| Formula | Symmetry | Case | Method | Remark | Result |
|---|---|---|---|---|---|
| rhombohedral Mg2SeS | R-3m | Al dopant on a Mg site (AlMg) | r2SCAN with HSE06 band edges | - | (0/+) defect level above the top of the valence band 2.66 eV; (0/+) defect level below the bottom of the conduction band 0.24 eV; (-/0) defect level above the top of the valence band 2.75 eV; (-/0) defect level below the bottom of the conduction band 0.14 eV |
| monoclinic Ti3CO3 | P2_1/m | (10-1)-oriented surface, O-terminated, with O and 3 Ti beneath | r2SCAN | - | direction-averaged surface stress (tensile positive) -0.6 N/m |
| Er2Ge2O7 | P41212 | self-trapped electron | r2SCAN | - | polaron binding energy 0.24 eV; depth of the level below the bottom of the conduction band 2.36 eV; energy cost of the lattice distortion 2.12 eV |
| rutile MgF2 | P42/mnm | O on F's site | DD-RSH-CAM | further charges may be stable | zero-phonon energy for hole capture at a centre of charge -1 8.98 eV; structural relaxation energy after a defect of charge -1 captures a hole 1.98 eV; mean phonon energy E_ph for capture of a hole by the -1 charge state 65 meV; Huang–Rhys factor S (lower bound, hole capture, q = -1) 30.4; classical nonradiative hole-trapping barrier (defect charge -1 before capture) 6.19 eV; PL peak position for radiative hole capture by the -1 charge state 7.00 eV |
| monoclinic Ba2LaTaO6 | C2/m | K dopant on a Ba site (KBa), in the growth that favours it most | r2SCAN with HSE06 band edges | - | ΔE_f(q = +1) with the Fermi energy at the VBM 0.40 eV; ΔE_f(q = 0) with the Fermi energy at the VBM 1.21 eV; ΔE_f(q = -1) with the Fermi energy at the VBM 2.12 eV |
| trigonal Hf2(CN2)N2 | P-3m1 | neutral missing C atom (VC), C-rich | r2SCAN | - | energy of formation 3.59 eV |
| monoclinic CaN | C2/m | (001)-oriented surface, Ca-terminated, with N beneath | r2SCAN | - | theoretical forbidden gap width at the crystal surface 0.43 eV |
| rhombohedral NaSmSe2 | R-3m | electron trapped by its own lattice distortion | r2SCAN+rVV10 | no self-trapped carrier was found | polaron binding energy 0.00 eV |
| Rh0.5Ni1.5Si | Pnma | chemically disordered alloy | r2SCAN | - | mean atomic volume 11.4 A^3/atom |
| rhombohedral InPo | R3m | - | r2SCAN+rVV10 | - | exfoliation energy 16.4 meV Å⁻²; exfoliation energy 70 meV atom⁻¹; monolayer E_vac − E_VBM 5.25 eV; electron affinity E_EA of the free-standing monolayer 3.84 eV |
| CrSnO4 | Cmmm | - | r2SCAN | - | net magnetic moment μ 0.33 Bohr magnetons per atom |
| MnP-type PtSi | - | (100)-oriented surface, Si-terminated, with 2 Pt beneath | r2SCAN | - | direction-averaged surface stress (tensile positive) 3.0 N/m |
| zinc-blende ZnS | F-43m | vacancy-H pair (v_{S}–H_{i}) | HSE06 | - | pair binding energy (v_{S}²⁺ + H_{i}⁺ -> (v_{S}-H_{i})³⁺, energy released on pairing) -0.69 eV; pair binding energy (v_{S}⁰ + H_{i}⁺ -> (v_{S}-H_{i})⁺, energy released on pairing) 2.06 eV; pair binding energy (v_{S}⁰ + H_{i}⁻ -> (v_{S}-H_{i})⁻, energy released on pairing) 1.40 eV |
| RhBO3 | R-3c | (10-14) surface, ending in O over RhBO, from the bulk band edges | HSE06 | - | E_vac − E_VBM 7.57 eV |
| triclinic Ba3SrSb2O9 | P-1 | K dopant on a Ba site (KBa), site 2i at 0.36 0.68 0.6, in the growth that favours it most | r2SCAN with HSE06 band edges | further charges may be stable | defect formation energy with E_F halfway between the VBM and CBM -0.22 eV |
| monoclinic Au3F8 | P2_1/c | (010)-oriented surface, F-terminated, with Au beneath | r2SCAN+rVV10 | - | direction-averaged surface stress (tensile positive) 0.0 N/m |